Calculated properties

With r2SCAN+U, we obtain for monoclinic La2CuCoO6 (P2_1/c) an average QTAIM charge of La of 2.17 e, an average QTAIM charge of Cu of 1.37 e, an average QTAIM charge of Co of 1.71 e and an average QTAIM charge of O of -1.24 e. Calculations on orthorhombic CsCe2Se6 (Immm) with r2SCAN+rVV10 yield an average QTAIM charge of Cs of 0.80 e, an average QTAIM charge of Ce of 1.82 e and an average QTAIM charge of Se of -0.74 e. With r2SCAN+rVV10, we obtain for monoclinic Sr3RhBi (C2/m) an average QTAIM charge of Sr of 1.19 e, an average QTAIM charge of Rh of -1.57 e and an average QTAIM charge of Bi of -2.01 e. With DFT (r2SCAN), we obtain for MnCoAl12 (Amm2) an average QTAIM charge of Mn of -4.48 e. Calculations on trigonal Li6AgU2N6 (P-31c) with DFT (r2SCAN) yield an average QTAIM charge of Li of 0.86 e, an average QTAIM charge of Ag of 0.37 e, an average QTAIM charge of U of 2.39 e and an average QTAIM charge of N of -1.72 e. With r2SCAN+rVV10, we obtain for orthorhombic BaNpSe3 (Pnma) an average QTAIM charge of Ba of 1.46 e, an average QTAIM charge of Np of 1.88 e and an average QTAIM charge of Se of -1.12 e. With r2SCAN+U, we obtain for Sr2La3Ti2O10 (Pm) an average QTAIM charge of Sr of 1.59 e, an average QTAIM charge of La of 2.10 e, an average QTAIM charge of Ti of 2.19 e and an average QTAIM charge of O of -1.39 e. Calculations on monoclinic Tl2RuW3O12 (C2/m) with DFT (r2SCAN) yield an average QTAIM charge of Tl of 0.87 e, an average QTAIM charge of Ru of 2.04 e, an average QTAIM charge of W of 3.17 e and an average QTAIM charge of O of -1.11 e.